DFT results

Calculations on orthorhombic Ba2Ca2CdMg3 [Cmm2, #35] (2/2 SL) with r²SCAN yield a cell volume per atom of 35.1 Å^3/atom.